Calculated properties

DFT-r2SCAN predicts that Y3Au3Zn8 (space group C2/m, no. 12) has an Y 4d orbital occupancy per atom of 2.6, a DOS-weighted average of E − EF over occupied Y 4d states of -2.37 eV, an Au 5d orbital occupancy per atom of 9.7, a DOS-weighted average of E − EF over occupied Au 5d states of -5.13 eV, a Zn 3d orbital occupancy per atom of 10 and a DOS-weighted average of E − EF over occupied Zn 3d states of -7.54 eV.

DFT-r2SCAN gives CaRh4Ge6 (space group I-42m, no. 121) an ωp of 2.90 eV, a vF,rms of 5.99 ×10⁵ m/s, a ρ0λ product of 36.8 ×10⁻¹⁶ Ω m², a plasma frequency along the direction where it is lowest of 1.41 eV, an ωp,max of 3.41 eV and a ρ0λ along the best axis of 27.2 ×10⁻¹⁶ Ω m².

DFT-r2SCAN predicts that Pd9Zn2Bi (space group P4/mmm, no. 123) has an ωp of 3.65 eV, a vF,rms of 3.10 ×10⁵ m/s, a ρ0λ product of 14.4 ×10⁻¹⁶ Ω m², a plasma frequency along the direction where it is lowest of 3.46 eV, an ωp,max of 3.74 eV and a ρ0λ along the best axis of 14.0 ×10⁻¹⁶ Ω m².

DFT-r2SCAN predicts that Sr2RhPd3Ga4 (space group P-4m2, no. 115) has an ωp of 4.16 eV, a vF,rms of 5.63 ×10⁵ m/s, a ρ0λ product of 17.3 ×10⁻¹⁶ Ω m², a plasma frequency along the direction where it is lowest of 3.65 eV, an ωp,max of 4.39 eV and a ρ0λ along the best axis of 14.8 ×10⁻¹⁶ Ω m².

DFT-r2SCAN gives Ti2Pd2Ag2InAl (space group P-4m2, no. 115) a modulus of elasticity in shear of 37.7 GPa, a modulus of elasticity of 103 GPa, a Poisson ratio of 0.37, a mass per unit volume of 8.44 g/cc, a bulk modulus B of 135 GPa and a universal anisotropy index A^U of 5.3.

r2SCAN+U+rVV10 predicts that YMnInBr6 (space group P-31c, no. 163) has a V/N of 33 Å^3/atom.

r2SCAN shifted to the HSE06 gap predicts that Fr2KAmF6 (space group Fm-3m, no. 225) has an energy at which direct absorption first reaches 10 per micrometre of 7.70 eV, an α_direct at λ = 589 nm of 0.00 per μm and an ideal solar cell efficiency for a 0.5 μm thick absorber with direct absorption only of 0.1 %.

r2SCAN+U gives Li2UPuF8 (space group I-4, no. 82) an absolute value of the spin moment μS at the U site (SOC included) of 2.39 μ_B and an absolute value of the spin moment μS at the Pu site (SOC included) of 4.32 μ_B.